Calculated properties

Task: estimate the DFT (PBEsol) result for the (010) Al1 As1 B1 N1 surface (space group Cm, No. 8) (3.9-Å-thick slab).
Answer: surface energy 1.65 J/m²

Q: What does DFT (PBE) give for the (110) anatase TiO2 surface (space group I4_1/amd, No. 141) (8.0-Å-thick slab) (remark: doubtful: it includes the strain energy of another functional's geometry)?
A: The surface energy is 0.99 J/m².
Measurements on TiO2 (anatase, I41/amd) find a mean surface energy of 0.74 J/m² (anhydrous surface).

Task: estimate the PBE+D3(BJ) result for Ga-site Zn in Ga1 In3 S2 Se2 (space group P3m1, No. 156) (-3% (0001) epitaxial strain, dopant fraction 1/4) (remark: doubtful: the moment doesn't fit the electron count, so bands are partly filled on this k-mesh).
Answer: net spin moment of the cell 0.555 μB and largest spin moment on one atom 0.029 μB

Q: What does DFT (PBEsol) give for a sheet of W4Te3S5 (remark: doubtful)?
A: The work function is 5.10 eV.

Task: estimate the PET-OMat-S+D3(BJ) (machine-learned potential) result for a 2D slab of Br1 Cl3 N4 Ti4 (space group Fmm2, No. 42) (2L).
Answer: cleavage energy 0.28 J/m²

Q: What does SevenNet-0 (machine-learned potential) give for Nb-site Mn in C2 Nb1 Zr1 (space group R-3m, No. 166) (1-in-7 replacement)?
A: The substitution energy is 2.61 eV.

Q: What does DFT (PBEsol) give for Al1 In1 O3 (space group R32, No. 155) (remark: doubtful)?
A: The hole mass (harmonic mean over directions) is 1.716 m_e.

Q: What does r²SCAN+D3(BJ) give for a neutral vacancy on the Te sublattice (site 4 of 5) in Bi1 Sb3 Se1 Te5 (space group Cm, No. 8) (30-atom supercell, referenced to the pure elements) (remark: doubtful: it includes the strain energy of another functional's geometry)?
A: The defect formation energy is 1.61 eV.